Formula, System, Method, Remark, Minimum Zr-N distance from the solute [Å], Minimum Zr-Mo distance from the solute [Å], Zr solute charge from Bader analysis [e], Volume of the Voronoi polyhedron around the Zr solute [Å³]
zirconium at the coincidence-lattice interface of molybdenum (110) with the nitrogen-terminated (111) face of TiN, "lowest-energy site, one solute atom per 0.98 nm², 14:13 surface unit cell match, twist angle 0.8°, TiN strain 0.2% and -2.7%", r2SCAN meta-GGA, "an idealized interface, with no sites tried inside the TiN", 2.15, 2.72, 1.70, 14.3